First-principles data

1. FeH2Mn (space group P4/mmm): PBEsol volumetric mass density 7.79 g/cm^3, decomposition energy (negative if stable) 29 meV per atom, electronic density of states at the Fermi level N(EF) 0.63 per eV per atom
2. Se5SnZr2 (space group P3m1): HSE06 theoretical direct gap Eg^dir 1.04 eV, theoretical band gap including spin-orbit coupling 0.27 eV
3. Zr2CO2 (space group P-3m1): r2SCAN+rVV10 volume per atom 11.8 Å3/atom
4. vanadium monoxide (space group C2/m), spin-restricted: r2SCAN modulus of rigidity 129 GPa, Young's modulus of elasticity 329 GPa
5. CoMn3Si4(21-31) surface (space group R3): r2SCAN specific surface energy 1.91 J m-2
6. Hf4Zr3N (space group P6322): r2SCAN volume per atom 20.4 Å3/atom
7. O4RuTi (space group Cmmm): r2SCAN maximum on-site magnetic moment 1.05 Bohr magnetons, spontaneous magnetization 0.00 T, absolute value of the spin polarization at EF 0.00 %, min(E_non-FM) − EFM -84 meV per magnetic atom
8. AlInLi2Te4 (space group Pc): r2SCAN+rVV10 volume per atom 31.2 Å3/atom
9. Tl5Te2I (space group I4/mcm), (112) surface: r2SCAN+rVV10 specific surface energy 0.32 J m-2
10. CoPtGa2O6 (space group Pbam): r2SCAN+U heat of formation -1.57 eV/atom
11. TlInSiF6 (space group Fmm2): r2SCAN+rVV10 total magnetic moment per atom 0.00 μB/atom
12. CuF7OSn (space group Pc): r2SCAN+rVV10 theoretical VBM–CBM gap 0.06 eV